With HSE06 hybrid DFT, we obtain for the (110) surface of La4HfAs5 in I4 (13.3 Å film) a work function of 2.64 eV.
Calculations on a free-standing 2D crystal of ZrTaSn₂Se₈ in P2/m (2-layer) with HSE12 (remark: doubtful: the cells may differ in a second way, such as a distortion that only some of them made, so their differences needn't come from the stated change) yield a work function of 5.52 eV.
Calculations on a thin (100)-oriented layer of SrMg₂PtGa (thickness ≈ 9 Å) with HISS yield a work function of 3.38 eV.
When TaB2 (P6/mmm) is measured, the work function is 4.09 eV (298 K). With HSE06 hybrid DFT, we obtain for a (100)-oriented surface of TaB₂ in I4₁/amd (9.5 Å slab) a work function of 5.09 eV.
With r2SCAN+rVV10, we obtain for a (110)-oriented surface of Ag₃Cu₇ in P4/mmm (6.0 Å slab) a work function of 4.65 eV.
Experimentally, WO2 (P21/c) has a work function of 4.95 eV. With optB86b-vdW, we obtain for a (111)-oriented surface of WO₂ in Fm3̄m (14.1 Å slab) a work function of 3.81 eV.
With HSE06 hybrid DFT, we obtain for a thin (001)-oriented layer of ZrGa₂Al₃ (thickness ≈ 12 Å, indices referred to the ordered cell) a work function of 4.06 eV.
Calculations on a (101̄0)-oriented surface of Zr₃Ir₂RhGa₃ in P6̄2m (18.6 Å slab) with r2SCAN meta-GGA yield a work function of 4.12 eV.
Calculations on a (110) film of Cu8Sb (about 11 Å thick, with Ag for the outermost Cu) with DFT (PBEsol) yield a work function of 4.78 eV.
Calculations on a (101)-oriented surface of ZnIn₈ in I4/mmm (8.2 Å slab) with mBEEF yield a work function of 4.08 eV.
With r2SCAN meta-GGA, we obtain for a (101)-oriented surface of TaNb₄Ga₃ in I4/mcm (4.5 Å slab) a work function of 4.15 eV.
In experiments on Sn (hexagonal), the work function is 4.38 eV (photoelectric effect). Calculations on a (101)-oriented surface of bct Sn in I4/mmm (10.3 Å slab) with DFT (PBEsol) yield a work function of 4.16 eV.
Calculations on a (110)-oriented surface of ScHfZn₂ in Fm3̄m (6.9 Å slab) with DFT-LDA yield a work function of 3.71 eV.
Calculations on a (010) film of Ba3SnCl2 (about 10 Å thick (on the ordered crystal's own axes)) with BLYP yield a work function of 1.11 eV.
Calculations on a (101)-oriented surface of TiNi₄Al₅ in P4/mmm (11.2 Å slab) with HSE06 hybrid DFT yield a work function of 4.34 eV.
With r2SCAN meta-GGA, we obtain for the (110) surface of Fe4CoAl in P4/mmm (7.9 Å film) a work function of 4.77 eV.